First-principles data

SrPb intermetallic (space group Cmcm, #63), (010)-oriented surface, 18.6 Å film
functional: GGA-PBE
surface energy per unit area: 0.31 J m⁻²

orthorhombic tridymite (SiO2) (space group C2221), (110) surface, 13.1 Å film
functional: PBE+D3
remark: doubtful: it includes the strain energy of another functional's geometry
surface energy per unit area: 1.84 J m⁻²
measured: SiO2 (phase not stated): mean surface energy = 0.307 J/m² (silica)

AgInSn intermetallic (space group P3m1, #156), (11-20)-oriented surface, 5.2 Å film
functional: r2SCAN+D3(BJ)
remark: doubtful: it includes the strain energy of another functional's geometry
surface energy per unit area: 0.63 J m⁻²

(100)-oriented ordered In₀.₅Ga₀.₅S₀.₅Te₀.₅ surface (space group Pmn2₁, #31), 8.2 Å film
functional: MACE-MPA-0+D3(BJ) (machine-learned potential)
surface energy per unit area: 0.23 J m⁻²

NiAl3 (space group R-3m), (11-20) surface, 5.6 Å film
functional: SevenNet-0 (machine-learned potential)
surface energy per unit area: 1.20 J m⁻²

(11-20)-oriented ordered In₀.₅Al₀.₅As₀.₅Sb₀.₅ surface (space group P3m1, #156), 10.8 Å film
functional: GGA-PBEsol
surface energy per unit area: 0.52 J m⁻²

MnFe₆ intermetallic (space group C2/m, #12), (100)-oriented surface, 4.4 Å film
functional: MEAM (force field)
surface energy per unit area: 2.39 J m⁻²

OsSe₂ (osmium selenide) (space group Pa-3, #205), (001)-oriented surface, 5.9 Å film
functional: PW91
remark: doubtful: it includes the strain energy of another functional's geometry
surface energy per unit area: 1.10 J m⁻²

Ru2FePb (space group Fm-3m), (110) surface, 8.8 Å film
functional: GGA-PBE
remark: doubtful: it includes the strain energy of another functional's geometry
surface energy per unit area: 1.22 J m⁻²

(001)-oriented monoclinic O₂Zr surface (space group P2₁/c, #14), 5.2 Å film
functional: GGA-PBE
remark: doubtful: it includes the strain energy of another functional's geometry
surface energy per unit area: 1.15 J m⁻²
measured: O2Zr (monoclinic, P21/c): mean surface energy = 1.9 J/m² (surface enthalpy, derived from experimental data)

NaI (sodium iodide) (space group Fm-3m, #225), (110)-oriented surface, 11.3 Å film
functional: PET-OMat-S (machine-learned potential)
surface energy per unit area: 0.18 J m⁻²

(110)-oriented β-AlNi surface, 6.1 Å film
functional: GGA-PBE
surface energy per unit area: 1.73 J m⁻²